Simulation summary

## Mn2RuSi (F-43m)
DFT-HSE06 results
magnetic moment: 2.00 Bohr magnetons per atom

## Fe3Al (Fm-3m), +1% biaxial strain in the (001) plane
DFT-r2SCAN results
magnetic moment: 1.84 Bohr magnetons per atom
lab value: unstrained Fe3Al (Fm-3m): saturation moment per atom = 1.3 μB